Simulation summary

amorphous InGaZnO_x (In/Ga/Zn molar ratio 2/3/1), O atom (neighbours Ga at 1.82 Å (which has 4 O), Ga at 1.86 Å (4 O), Zn at 1.91 Å (3 O); 3.62 Å from the defect) at an O vacancy (charge 0; the missing O was bonded to 2 Ga and 1 Zn; nearest metals Ga at 0.9 Å, Ga at 2.0 Å, Zn at 2.2 Å, Zn at 2.9 Å and Ga at 3.2 Å) by HSE06 on r2SCAN geometries (remark: such values missed their lab check; a learned potential made the glass; includes a lasting rearrangement of the glass) => ¹⁷O C_Q 5.55 MHz, asymmetry parameter η of the electric field gradient tensor 0.57
α-Al2O3 (R-3c), Rh on Al's site, charge -3, spin 1/2, about C1 symmetry, nucleus: O with 3 Al at 1.79 to 1.86 Å and 1 Rh at 2.12 Å, 2.12 Å from the atom with the most spin by r2SCAN on HSE06 geometries (remark: this charge is never the stable one; in a test radical the isotropic part was over 25% off the all-electron value) => a_iso(¹⁷O) -45.0 MHz, axial component of the ¹⁷O hyperfine tensor, (A∥ − A_iso)/2 -10.9 MHz
(100) surface of LiF, reaction Li* + N2H4(g) → Li(N2H4)* at a top Li atom (originally bonded to 5 F), in-plane supercell area: 1.18 nm2 by rev-vdW-DF2//r2SCAN+rVV10 (remark: not checked against measurements) => ligand-uptake reaction energy -0.45 eV
clean monoclinic ZrO2(-111), reaction SiH2Cl2 → SiH2Cl* + Cl* (dissociative adsorption), computational cell spanning 1.33 nm^2 by rev-vdW-DF2//r2SCAN+rVV10 (remark: not checked against measurements) => E_ads before reaction (negative = bound) -1.25 eV, energy of reaction from isolated reactants to product -1.96 eV, reaction energy from separated reactants to product at the most stable site found -2.32 eV
C (Fd-3m), Se on C's site, charge -1, spin 1/2, about Cs symmetry, nucleus: Se with 4 C at 1.84 to 1.87 Å, part of the defect and with the most spin by HSE06 (remark: this charge is never the stable one; probably depends on the cell's size; the isotropic part lacks core polarization; in a test radical the isotropic part was over 25% off the all-electron value) => principal ⁷⁷Se hyperfine coupling constant (smallest in magnitude) -113 MHz, selenium-77 hyperfine interaction tensor eigenvalue with the second-largest absolute value -128 MHz, selenium-77 hyperfine interaction tensor eigenvalue with the largest absolute value 273 MHz
Hf (hafnium) (P63/mmc), diffusion of interstitial silicon by optB86b-vdW on r2SCAN geometries (remark: not checked against measurements; activation energies built on it missed their lab check) => in-plane migration barrier, (001) plane 0.86 eV, activation energy for migration in three dimensions 1.28 eV
the aqueous cleavage of the Si-Ge bond of SiH2-Ge on an edge of a ten-atom cage cut from silicon and capped with H, as on a (100) face, with Si elsewhere (a cluster model of SiGe) by HF2⁻, 3 further explicit waters, etchant at 1 mol/L, associative path by ωB97M-V/C-PCM//B3LYP-D4 (remark: this method missed its lab check; the change with temperature is unreliable; rough, as its top isn't a saddle; ωB97M-V's barriers for Ge and SiGe are far above those from measured etch rates) => log10 of the per-bond transition state theory rate in s⁻¹ at 80 °C in 1 M etchant 1.0
MoSi2 (molybdenum disilicide) (I4/mmm), cleavage fracture on a (001) plane decorated with Sc_Mo substitutional defects, C11b structure, 2.44 Sc per nm² or 1 per 4 primitive cells of the plane, charge-neutral cell, cleaved between atomic planes 1.33 Å apart, Si-terminated on both sides by PBEsol on rescaled r2SCAN geometries (remark: not checked against measurements) => change in relaxed ideal work of fracture per Sc atom (energy at the new surface minus that in the bulk, negative if embrittling) -1.90 eV, relative change in relaxed cleavage energy compared with the pristine crystal -14.1 %, energy per unit cross-sectional area to cleave into two relaxed surfaces 4.53 J m⁻²
amorphous InGaZnO_x (In/Ga/Zn molar ratio 1/3/6), O atom (bonded to 1 In and 3 Zn; 2.82 Å from the defect) at an O vacancy holding two H (charge 0; as two H on metals; the missing O was bonded to 1 Ga and 3 Zn; nearest metals Ga at 1.6 Å, Zn at 2.1 Å, Zn at 2.2 Å, Zn at 2.7 Å and Zn at 3.4 Å) by r²SCAN (remark: such values missed their lab check; a learned potential made the glass) => ¹⁷O C_Q 1.61 MHz, asymmetry parameter η of the electric field gradient tensor 0.35
clean hexagonal 4H-SiC(11-20), C atom (in C2H6Ga; bonded to 3 H and Ga; one of 2 alike) of reacted GaMe3 (split into C2H6Ga (on C) and CH3 (on Si)), θ = 0.93 nm⁻² by r2SCAN on r2SCAN+rVV10 geometries (remark: other products may be lower) => net Bader charge of the carbon atom in the ground state -0.40 e, Bader charge of C with the core hole (hole charge included) -1.25 e, Bader electron gain ΔN of the adsorbate in response to core ionization (overestimates the transferred charge) 0.26, range of initial-state C 1s core-level shifts among like atoms (max − min) 0.12 eV
wurtzite gallium nitride (P63mc), complex formed by gallium-site manganese and nitrogen-site arsenic, charge +1, spin 3/2, about Cs symmetry, nucleus: Ga with 4 N at 1.94 to 1.98 Å, 3.29 Å from the atom with the most spin, mean of 2 alike by HSE06 (remark: the isotropic part lacks core polarization) => gallium-69 hyperfine parameter along the principal axis of weakest coupling 27.6 MHz, gallium-69 hyperfine parameter along the principal axis of second-strongest coupling 27.9 MHz, ⁶⁹Ga principal hyperfine coupling constant (largest in magnitude) 32.7 MHz
Co-decorated Σ7(321)/[-111] STGB in fcc-Cu, replacing Cu, 1.05 solute atoms per nm² by r²SCAN (remark: the solute's site lies off the boundary plane) => nearest-neighbor Co-Cu distance (shortest) 2.45 Å, q_Bader(Co solute) 0.21 e, change in grain boundary normal expansion with respect to the clean boundary 0.00 Å, Co dopant magnetic moment 1.86 Bohr magnetons